DFT results

ordered InP₀.₆As₀.₄ (112̄0) surface (R3̄m, #166), 5.8 Å thick film / BEEF-vdW / electronic DOS in a window of about ±0.2 eV centered on the Fermi energy 0.513 states/eV per atom
Co4Ga3Al (P4/mmm), (110) surface, 6.0 Å film / DFT-HSE06 / electronic DOS in a window of about ±0.2 eV centered on the Fermi energy 0.364 states/eV per atom
Sc₃AsTe (100) surface (P2₁/m, #11), 12.8 Å thick film / r²SCAN+SOC / electronic DOS in a window of about ±0.2 eV centered on the Fermi energy 0.916 states/eV per atom
Hf₂CN (101) surface (I4₁/amd, #141), 8.1 Å thick film / r²SCAN+D3(BJ)-ATM / electronic DOS in a window of about ±0.2 eV centered on the Fermi energy 0.177 states/eV per atom
Cr3N (P6322) / DFT-PBEsol / electronic DOS in a window of about ±0.2 eV centered on the Fermi energy 0.934 states/eV per atom
Au₂ScSi (Cmcm, #63) / DFT-HSE06 / electronic DOS in a window of about ±0.2 eV centered on the Fermi energy 0.279 states/eV per atom
ZrSc₃, (0001) thin film, ≈8 Å thick, Sc → Hf substitution at the outermost Sc sites / HSE12s / electronic DOS in a window of about ±0.2 eV centered on the Fermi energy 1.667 states/eV per atom
CuPtLa₂Ge₄ (010) surface (Amm2, #38), 4.3 Å thick film / DFT-HSE06 / electronic DOS in a window of about ±0.2 eV centered on the Fermi energy 0.292 states/eV per atom
Pt4Ni (I4/m), (110) surface, 12.9 Å film / DFT (LDA) / electronic DOS in a window of about ±0.2 eV centered on the Fermi energy 1.925 states/eV per atom / spin polarization around the Fermi energy -17.41 % / highest spin magnetic moment among all atomic sites 0.650 Bohr magnetons
nickel bismuthide (100) surface (Cmcm, #63), 9.2 Å thick film / HSE03+SOC (remark: doubtful) / electronic DOS in a window of about ±0.2 eV centered on the Fermi energy 0.434 states/eV per atom
W₂VGeSi₅ (010) surface (Fmm2, #42), 6.8 Å thick film / r²SCAN+rVV10 / electronic DOS in a window of about ±0.2 eV centered on the Fermi energy 0.611 states/eV per atom
W₆Ta₅Ti (001) surface (Immm, #71), 20.3 Å thick film / vdW-DF3-opt2 / electronic DOS in a window of about ±0.2 eV centered on the Fermi energy 0.937 states/eV per atom